## InPd4Sb3 (Imm2)
GGA-PBEsol results
bulk modulus K: 122 GPa

## Ta3TeSe5 (Cm)
r2SCAN+D3(BJ) results
bulk modulus K: 41 GPa

## TaCrMo$_{4}$ (No. 10)
r²SCAN results
bulk modulus K: 255 GPa

## VSnS4 (Imma)
MACE-MPA-0 (machine-learned potential) results
bulk modulus K: 41 GPa

## MgHgZn$_{2}$S$_{4}$ (No. 8)
SevenNet-l3i5 (machine-learned potential) results
bulk modulus K: 58 GPa

## MnNb2Ge (Ama2)
GGA-PBEsol results
bulk modulus K: 208 GPa

## Hf3Zr3B3N2 (Cm)
PET-OMat-S (machine-learned potential) results
bulk modulus K: 165 GPa

## Zr$_{5}$AgSn$_{3}$ (No. 193)
GGA-PBEsol results
bulk modulus K: 119 GPa

## Ba$_{4}$SrPbCa$_{2}$Se$_{6}$S$_{2}$ (No. 1)
PET-MAD-S 1.6 (machine-learned potential) results
bulk modulus K: 45 GPa

## ZrTi3Ta4Ge4 (Amm2)
PET-OMat-S (machine-learned potential) results
bulk modulus K: 143 GPa

## Ca$_{2}$Ag (No. 139)
MACE-MPA-0 (machine-learned potential) results
bulk modulus K: 24 GPa

## AgSnSb (F-43m)
GGA-PBEsol results
bulk modulus K: 67 GPa

## Hf$_{5}$Zr$_{3}$Pt$_{2}$Cu$_{2}$ (No. 8)
MACE-MPA-0 (machine-learned potential) results
bulk modulus K: 139 GPa

## V$_{2}$ZrCrN$_{4}$ (No. 47)
HSE results
bulk modulus K: 265 GPa

## Al$_{4}$SbP$_{3}$ (No. 215)
r²SCAN results
bulk modulus K: 79 GPa

## RuPtNi2Al2 (P4mm)
GGA-PBEsol results
bulk modulus K: 211 GPa

## CaTl2I4 (C2/m)
SevenNet-l3i5 (machine-learned potential) results
bulk modulus K: 14 GPa

## MgGaAlSe$_{2}$TeS (No. 1)
r²SCAN results
bulk modulus K: 38 GPa

## Mn8FeNi3As4 (P-43m)
PET-OMat-S (machine-learned potential) results
bulk modulus K: 149 GPa

## Ca2Pd6Ga (C2/m)
PET-OMAD-S (machine-learned potential) results
bulk modulus K: 111 GPa

## ScBi3O6 (P21/c)
SevenNet-l3i5 (machine-learned potential) results
bulk modulus K: 116 GPa

## TiMnGaC (No. 186)
GGA-PBEsol results
bulk modulus K: 142 GPa

## Y$_{4}$Cu$_{4}$O$_{4}$SeS$_{3}$ (No. 107)
MACE-MPA-0+D3(BJ) (machine-learned potential) results
bulk modulus K: 80 GPa

## FrLuS$_{2}$ (No. 166)
HSE results
bulk modulus K: 45 GPa

## HfZrTi2N4 (P4mm)
PET-MAD-S 1.6 (machine-learned potential) results
bulk modulus K: 226 GPa

## Mg2Zn2SSeTe2 (P-4)
MACE-MPA-0+D3(BJ) (machine-learned potential) results
bulk modulus K: 51 GPa

## Lu$_{2}$Sc$_{2}$CS$_{3}$ (No. 65)
PET-OMAD-S (machine-learned potential) results
bulk modulus K: 104 GPa

## AuAg4 (I4/mmm)
PET-OMat-S (machine-learned potential) results
bulk modulus K: 95 GPa

## SrLiBiTe$_{3}$ (No. 11)
MACE-MPA-0 (machine-learned potential) results
bulk modulus K: 29 GPa

## Fe$_{5}$CoPd$_{4}$ (No. 47)
PET-OMat-S (machine-learned potential) results
bulk modulus K: 97 GPa

## YRh$_{2}$Zn$_{2}$ (No. 127)
GGA-PBEsol results
bulk modulus K: 146 GPa

## TaIrGe (Pnma)
PET-OMat-S (machine-learned potential) results
bulk modulus K: 229 GPa